| Compound | Space group | System | Functional | Remark | Result | lab value |
|---|---|---|---|---|---|---|
| B2 CoAl | Pm-3m | - | r²SCAN+rVV10 | - | electronic DOS in a window of about ±0.2 eV centered on the Fermi energy 0.341 states/eV per atom; Fermi-surface average of v_F 2.997 10⁵ m/s; arithmetic mean of the Voigt and Reuss shear moduli 136.5 GPa; E_Hill 334.6 GPa; elastic constant C11 338.4 GPa; elastic constant C12 135.1 GPa | Young's modulus 294 GPa (B2) |
| indium sulfide | Cc | - | DFT (PBEsol) | - | hole conductivity effective mass (directional harmonic mean) 0.603 mₑ | - |
| B2 C2 Cd3 Sn3 | P-6m2 | - | DFT (PBE) | - | average volume per atom 18.4 Å^3/atom | - |
| Al3 Cu1 | P4/mmm | - | r2SCAN meta-GGA | - | formation energy from the elements -0.10 eV atom⁻¹ | - |
| ruthenium monosilicide | F-43m | - | DFT (PBE) | - | relative energy vs. the P213 polymorph 922.6 meV per atom | - |
| indium phosphide | - | uniaxial strain ∥ [110]: +1.5%, transverse dimensions constant | r2SCAN meta-GGA | - | average nearest-neighbor distance ⟨d_NN⟩ 2.565 Å; shortest center-to-vertex distance in the P coordination polyhedron 2.565 Å; longest P–neighbour distance in the first coordination sphere 2.575 Å | - |
| Ge1 Sb2 Se2 Te2 | I-4m2 | - | DFT (PBE) | - | formation energy from the elements -0.06 eV atom⁻¹ | - |
| BaPbZr2O6 | Pmm2 | - | DFT (PBEsol) | doubtful | hole conductivity effective mass (directional harmonic mean) 1.682 mₑ | - |